Simulation summary

Al2SnGeSe3S (Cm, no. 8)
functional: OFR2
remark: doubtful: the cell and its end members may not have kept one structure
mixing energy relative to Al2Sn2Se3S and Al2Ge2Se3S in the Fmm2 structure: -2.181 meV per atom